Simulation summary

With harmonic transition-state theory on rev-vdW-DF2, we obtain for the elementary step *MoF6 + *AlH3 → *MoF5 + *AlH3F on the Mo(110) surface (remark: this method missed its lab check on barriers; an adsorbed state has a lower form, perhaps behind a barrier; only an estimate, as no saddle converged; a reactant or product has no intact minimum; further bonds break past the saddle) a log10 of the forward rate coefficient in s⁻¹ per surface site at 200 °C, for unit coverages of the reactants of -2.5, a log10 of the forward rate coefficient in s⁻¹ per surface site at 300 °C, for unit coverages of the reactants of 0.1 and a log10 of the forward rate coefficient in s⁻¹ per surface site at 400 °C, for unit coverages of the reactants of 2.0.
With PBEsol ΔSCF on r²SCAN+rVV10 geometries, we obtain for a C atom (in C4H10AlO; bonded to H, O and 2 C) of reacted AlMe2(OiPr) (split into C4H10AlClO (with Cl from the slab, with no bond to the surface) and CH3 (on Si)) on Cl-covered Si(100)-p(2×1) with all dimers doubly occupied (one Cl per dimer Si) (θ = 0.85 nm⁻²) (remark: its lab check passed, but had no case like this; other products may be lower) a BE(C 1s) relative to E_vac of the surface prior to adsorption (single-line experimental calibration) of 291.16 eV.
With r²SCAN with semicore states, we obtain for an In atom (bonded to 6 O at 2.09 to 2.43 Å) in amorphous In-Ga-Zn-O (In:Ga:Zn = 2:2:1) (defect-free, melt-quenched sample 2) (remark: such values missed their lab check, which had only other elements; a learned potential made the glass; the sign means little, as η is near 1) a ¹¹⁵In nuclear quadrupole coupling constant (C_Q) of 177 MHz.
With transition-state theory on r²SCAN+rVV10, we obtain for the etch step CHF3(g) → CHF2 (on 2 Co) + F (on 3 Co) (CHF3 breaking its C-F bond) on clean Co(0001) surface (lateral cell area of 0.84 nm²) (remark: not checked against measurements) a common logarithm of the reaction frequency per free site in s⁻¹ at 25 °C, gas supplied at 1 Torr of -15.4, a common logarithm of the reaction frequency per free site in s⁻¹ at 250 °C, gas supplied at 1 Torr of -7.3, a common logarithm of the reaction frequency per free site in s⁻¹ at 600 °C, gas supplied at 1 Torr of -2.8, a common logarithm of the elementary-step rate constant in s⁻¹ at 25 °C, referenced to the adsorbed state of -8.9, a common logarithm of the elementary-step rate constant in s⁻¹ at 250 °C, referenced to the adsorbed state of 0.4 and a common logarithm of the elementary-step rate constant in s⁻¹ at 600 °C, referenced to the adsorbed state of 5.5.
With HSE06, we obtain for interstitial Cu in ferroelectric LiNbO3 (space group R3c) (remark: the guest may have taken a host atom's site) a dNN(Cu–O) at q = +4 of 1.97 angstrom, a dNN(Cu–O) at q = +3 of 1.99 angstrom, a dNN(Cu–O) at q = +2 of 1.98 angstrom, a dNN(Cu–O) at q = +1 of 1.99 angstrom and a dNN(Cu–O) at q = 0 of 2.00 angstrom.
Calculations on gaseous Ti(OiPr)2 (name: diisopropoxotitanium) with ωB97X-D3(BJ) yield a vibrational zero-point energy of 5.358 eV.
Calculations on aminated monoclinic HfO2(001), with 3.8 bridging NH2 and 3.8 bridging OH per nm², after adsorbing 1.9 HF per nm² (1.05 nm² cell) with r²SCAN+rVV10 (remark: a rebuilt layer, which a real surface needn't reach; from a provisional projection; the starting surface has a lower form) yield a mean ICOHP of the intact back bonds to N, O before the modification (surface Hf bonded to 1 F of the added atoms) of -4.70 eV and a mean ICOHP of the intact back bonds to N, O after the modification (surface Hf bonded to 1 F of the added atoms) of -4.57 eV.
With scalar-relativistic r²SCAN, we obtain for the isolated neutral H–H diatomic system (lowest electronic state found, unrestricted calculation) a net number of unpaired spins at a separation of 0.25 Å of 0.00, a net number of unpaired spins at a separation of 0.3 Å of 0.00, a net number of unpaired spins at a separation of 0.35 Å of 0.00, a net number of unpaired spins at a separation of 0.4 Å of 0.00, a net number of unpaired spins at a separation of 0.45 Å of 0.00 and a net number of unpaired spins at a separation of 0.5 Å of 0.00.
With r²SCAN-D4//ωB97X-D3(BJ), we obtain for the gas-phase dissociative ionization e⁻ + Cu(PMe3) → Cu + PMe3⁺ + 2 e⁻ (remark: not checked against measurements) a thermodynamic threshold energy at 0 K of 8.69 eV.
With r²SCAN+rVV10, we obtain for SiH2(NEt2)2 adsorbed on fluorinated wurtzite ZnO(10-10), with 11.9 F per nm² (coverage 0.50 per nm², reacted: its Si on 1 F, rearranged, and in the adsorbate 1 Si-H bond opened and 1 N-H bond formed, and in the surface 1 Zn-F bond opened and 1 Zn-F bond formed) (remark: not checked against measurements; electrons probably enter the slab's conduction band, so it's sensitive to the cell and method; the surface is metastable, as it has a lower form; other products may be lower) a reaction energy for chemisorption from the gas, with reaction at the surface (negative = exothermic) of -1.68 eV.
Calculations on a Ga atom (bonded to 4 O; 1.92 Å from the defect) at an O vacancy (charge +2; the missing O was bonded to 1 In, 2 Ga and 1 Zn; nearest metals Ga at 1.9 Å, Ga at 2.0 Å, Zn at 2.1 Å, In at 2.5 Å and Zn at 3.7 Å) in amorphous InGaZnO4 of low density (5.24 g/cm³) with HSE06 on r²SCAN geometries (remark: such values missed their lab check; a learned potential made the glass; includes a lasting rearrangement of the glass) yield a nuclear quadrupole coupling constant C_Q of ⁷¹Ga of 12.0 MHz.
With rev-vdW-DF2//r²SCAN+rVV10, we obtain for the etch step SOCl2(g) → Cl (on 1 Si) + SOCl (on 1 N), with the surface's N-Si parted (SOCl2 breaking its S-Cl bond) on bare β-Si3N4(10-10) slab (periodic slab with a lateral area of 1.32 nm²) (remark: not checked against measurements) an energy change on forming the product from the separated reactants of -3.81 eV.
Calculations on a Si atom (in H4NSi2; bonded to H and N, and to 2 N of the surface) of reacted trisilylamine (split into SiH2 (on N and Ta), 3 × H (on Ta) and H4NSi2 (on N and Ta)) on distorted cubic TaN(100) without adsorbates (θ = 0.65 nm⁻²) with RPBE ΔSCF on r²SCAN+rVV10 geometries (remark: not checked against measurements; the thin slab distorts; the surface is metastable, as it has a lower form; the slab is probably too thin, so it may be 0.4 eV off; other products may be lower) yield a Si 2p3/2 CLS (reference: Si bonded to 3 H and N in SiH3(NSi2H6) gas, WF of the adsorbate-free surface added) of -2.63 eV.
With transition-state theory on rev-vdW-DF2//r²SCAN+rVV10, we obtain for MoO2Cl2 adsorbed on a full inhibitor layer of butanethiol (bound by BuSH + OH* → C4H9S* + H2O; 2.7 per nm²), less one molecule per cell, on amorphous TiO2 with 4.1 OH per nm² (1.46 nm² cell) (remark: not checked against measurements; one patch of a glass that a learned potential made; with estimated vibrations) an Arrhenius activation energy of molecular desorption at 400 °C of 1.24 eV, a base-10 logarithm of the rate constant for desorption of the intact molecule in s⁻¹ at 250 °C of 5.9, a base-10 logarithm of the rate constant for desorption of the intact molecule in s⁻¹ at 400 °C of 8.6 and a base-10 logarithm of the rate constant for desorption of the intact molecule in s⁻¹ at 550 °C of 10.3.
Calculations on the reaction of the MoO3 model cluster MoO2(OH)-OMoO2OH with HF2⁻ and NH4⁺ in water that breaks the Mo–O bond (microsolvated by 3 additional H2O, c(preassociated etchant) = 1 mol/L, entering ligand first adds to the metal center) with PBE0-D3(BJ)/SMD//B3LYP-D4 (remark: this method missed its lab check; includes the metal's uptake of water; the metal may hold too few waters; forms with a further bridge, which can be much lower, were left out) yield a ΔG(separated reactants → reactant complex) at 25 °C of -22.4 kJ/mol, a G(TS1) − G(separated reactants) for Mo–F bond formation with H transfer at 25 °C of 1.8 kJ/mol, a relative Gibbs energy ΔG of the intermediate (bond uncleaved, incoming non-water group bound to the metal, 25 °C, separated reactants as zero) of -14.1 kJ/mol and a free energy of the product complex with respect to the isolated reactants at 25 °C of -6.8 kJ/mol.
With LC-ωPBE-D3(BJ)/SMD//B3LYP-D4 with no outer waters, we obtain for the aqueous conversion of [Ce(C5H7O2)(H2O)7]²⁺ (tricapped trigonal prismatic, doublet, ligand bound by 2 carbonyl O) to [Ce(C5H7O2)(H2O)6]²⁺ (square antiprismatic, doublet, ligand bound by 2 carbonyl O) (balanced by liquid water; ligand, in any protonation state: acetylacetonate) (remark: not checked against measurements) a standard Gibbs energy change at 25 °C of -0.6 kJ/mol.